## Na2BeSnP2 (space group P3m1)
r2SCAN meta-GGA results
electron effective mass m*: 0.43 m₀

## rhombohedral Zn3InAlSe6 (space group R3, No. 146)
DFT (PBEsol) results
electron effective mass m*: 0.13 m₀

## tetragonal Li2SrGeSe4 (space group I-42m, No. 121), at 1 GPa
DFT-LDA results
electron effective mass m*: 0.34 m₀

## dolomite (CaMgC2O6)
DFT (PBEsol) results
electron effective mass m*: 1.85 m₀

## coesite (SiO2), uniaxial [001] strain of -2.4%, laterally clamped
r2SCAN meta-GGA results
electron effective mass m*: 0.47 m₀
measured: SiO2 (amorphous): electron mass 0.5 m_e (film, tunnelling effective mass, thermally grown thin oxide, Fowler-Nordheim tunnelling)

## tetragonal MgAg2ZrSe4 (space group I-4, No. 82), ε_biax = +2.4% in the (001) plane
DFT (PBEsol) results
electron effective mass m*: 0.69 m₀

## orthorhombic BaSrHgP2 (space group Cmc21, No. 36)
LMBJ results
electron effective mass m*: 0.28 m₀

## ZrS2, 2D sheet, keeping the SnS2 lattice
DFT-LDA results
electron effective mass m*: 0.48 m₀

## Be4Hg3S6Se (space group R3m)
DFT (PBEsol) results
electron effective mass m*: 0.15 m₀

## LiMgAsO4 (space group I-4)
r2SCAN meta-GGA results
electron effective mass m*: 0.50 m₀

## C4H11NO2S (space group Pmn21), +1.12% shear strain between [100] and [001]
HSE06+D3 results
electron effective mass m*: 1.02 m₀

## orthorhombic CaZn2O3 (space group Immm, No. 71), keeping the SrZn2O3 lattice
DFT-LDA results
electron effective mass m*: 0.25 m₀

## rhombohedral MgSc2HfO6 (space group R3, No. 146)
SCAN results
electron effective mass m*: 2.36 m₀

## vacancy-ordered double perovskite Cs2PtCl6, uniaxial [110] strain of +1.6%, laterally clamped
DFT (PBEsol) results
remark: doubtful
electron effective mass m*: 0.85 m₀

## tetragonal RbAgC2 (space group P42/mmc, No. 131)
PBEsol+D3 results
electron effective mass m*: 0.37 m₀

## orthorhombic Mg2PbSe2Te (space group Cmc21, No. 36), keeping the Mg2CdSe2Te lattice
DFT (PBEsol) results
electron effective mass m*: 0.49 m₀

## rhombohedral Ca2LaBiO6 (space group R-3, No. 148)
TM results
remark: doubtful
electron effective mass m*: 0.62 m₀

## monoclinic FeSbTe (space group P21/c, No. 14)
AM05 results
remark: doubtful
electron effective mass m*: 1.89 m₀

## trigonal InPbIO6 (space group P312, No. 149)
DFT (PBEsol) results
electron effective mass m*: 0.49 m₀

## trigonal Sn2ZnCdTe4 (space group P3m1, No. 156), +2% biaxial strain in (0001), no Poisson relaxation
rev-vdW-DF2 results
remark: doubtful: the gap is so narrow that the bands may be inverted
electron effective mass m*: 0.31 m₀

## tetragonal Rb2SBr4 (space group I4/mmm, No. 139), [100], [001] shear strain component = +3%
PBEsol+D3 results
remark: doubtful
electron effective mass m*: 0.60 m₀

## Ge2Bi2Se5, 2D sheet, biaxial in-plane strain ε = +0.5%
HSE06 hybrid DFT results
electron effective mass m*: 0.13 m₀

## monoclinic CCl3F3Ge (space group C2/m, No. 12), keeping the CCl3F3Si lattice
rVV10 results
remark: doubtful
electron effective mass m*: 2.19 m₀

## hexagonal ScLiO2 (space group P63/mmc, No. 194)
DFT-LDA results
electron effective mass m*: 0.59 m₀

## monoclinic C18H12N2S2 (space group C2, No. 5)
r2SCAN+D3(BJ) results
electron effective mass m*: 2.80 m₀

## tetragonal SnHgZn2S4 (space group I-42m, No. 121), ε_biax = -3% in the (001) plane
DFT (PBEsol) results
remark: doubtful: two programs disagree under PBEsol
electron effective mass m*: 0.35 m₀

## monoclinic CsTaSb2O8 (space group C2/m, No. 12)
LAK results
remark: doubtful
electron effective mass m*: 0.95 m₀

## orthorhombic Cs3VO4 (space group Imm2, No. 44), keeping the Cs3TaO4 lattice
HLE17 results
electron effective mass m*: 2.84 m₀

## K4NiPdS4 (space group C2/m)
r2SCAN meta-GGA results
remark: doubtful: two programs disagree under PBEsol
electron effective mass m*: 0.79 m₀

## NaLiV2S4 (space group P-3m1), on the lattice of NaLiTa2S4
HSE06 hybrid DFT results
electron effective mass m*: 0.45 m₀

## monoclinic Si2H8N2 (space group P21/c, No. 14)
rVV10 results
electron effective mass m*: 0.64 m₀

## monoclinic HSbS2 (space group C2/m, No. 12)
r2SCAN+D3(BJ) results
electron effective mass m*: 0.41 m₀